Formula & Space group & System & Method & Result \\
\hline
tetragonal Ba$_{2}$CuO$_{2}$F$_{2}$ & I4/mmm & - & r2SCAN+rVV10 & mean density of states in a window of roughly ±0.2 eV centred on E$_{F}$ 0.104 states/eV per atom \\
orthorhombic MgScCu & Cmcm & lattice fixed to that of MgScPt & LDA & mean density of states in a window of roughly ±0.2 eV centred on E$_{F}$ 0.740 states/eV per atom \\
tetragonal PdAu$_{2}$In & I-4m2 & - & PBEsol & mean density of states in a window of roughly ±0.2 eV centred on E$_{F}$ 0.391 states/eV per atom; average Fermi velocity 8.631 10⁵ m/s; Hill shear modulus 27.32 GPa; Young's modulus (Voigt–Reuss–Hill average) 77.41 GPa; energy per atom referenced to the P4/mmm structure 9.82 meV per atom; Hill-averaged Poisson ratio 0.417 \\
Mo2Ru & I4/mmm & on the lattice of Ta2Ru & PBEsol & mean density of states in a window of roughly ±0.2 eV centred on E$_{F}$ 1.336 states/eV per atom; average Fermi velocity 3.852 10⁵ m/s \\
Zn2Si & R-3m & - & HISS & mean density of states in a window of roughly ±0.2 eV centred on E$_{F}$ 0.248 states/eV per atom \\
tetragonal In$_{4}$RhCu & I422 & - & LDA & mean density of states in a window of roughly ±0.2 eV centred on E$_{F}$ 0.411 states/eV per atom \\
orthorhombic La$_{2}$BiSb$_{2}$ & Immm & - & AM05+U & mean density of states in a window of roughly ±0.2 eV centred on E$_{F}$ 0.581 states/eV per atom \\
rhombohedral GeSb$_{2}$Se$_{2}$Te$_{2}$ & R-3m & under biaxial strain of +2% in the (10-10) plane, other dimensions fixed & HSE06 & mean density of states in a window of roughly ±0.2 eV centred on E$_{F}$ 0.025 states/eV per atom; total energy per atom referenced to zero strain 6.603 meV per atom; ⟨σ$_{∥}$⟩ (tension positive) 1.948 GPa \\
hexagonal ScTi$_{5}$ & P-62m & - & LAK & mean density of states in a window of roughly ±0.2 eV centred on E$_{F}$ 0.828 states/eV per atom \\
tetragonal Rh$_{2}$ZnGe & P4/mmm & - & LDA & mean density of states in a window of roughly ±0.2 eV centred on E$_{F}$ 0.363 states/eV per atom; average Fermi velocity 4.586 10⁵ m/s \\
TiAu2Cd & Fm-3m & - & PBEsol & mean density of states in a window of roughly ±0.2 eV centred on E$_{F}$ 0.565 states/eV per atom; average Fermi velocity 4.682 10⁵ m/s \\
BaAu2GaGe & I-4m2 & -1.5% biaxial strain in the (110) plane & HSE06 & mean density of states in a window of roughly ±0.2 eV centred on E$_{F}$ 0.374 states/eV per atom; total energy per atom referenced to zero strain 1.612 meV per atom; ⟨σ$_{∥}$⟩ (tension positive) -0.856 GPa \\
cubic W$_{3}$Rh & Fm-3m & - & r2SCAN & mean density of states in a window of roughly ±0.2 eV centred on E$_{F}$ 1.438 states/eV per atom; average Fermi velocity 2.852 10⁵ m/s; direction-averaged ω$_{p}$ 5.467 eV; directionally averaged resistivity–mean free path product 6.764 10⁻¹⁶ Ω m² \\
inverse Heusler Mn$_{2}$RuSn & F-43m & - & optB86b-vdW+SOC & mean density of states in a window of roughly ±0.2 eV centred on E$_{F}$ 1.161 states/eV per atom; largest local magnetic moment (spin contribution) 3.347 μ_B; max. abs. orbital moment on a single atom 0.043 μ_B \\
Rh5Mg & Cmmm & - & r2SCAN+SOC & mean density of states in a window of roughly ±0.2 eV centred on E$_{F}$ 1.167 states/eV per atom \\
Nb3W5 & C2 & - & OFR2 & mean density of states in a window of roughly ±0.2 eV centred on E$_{F}$ 0.482 states/eV per atom \\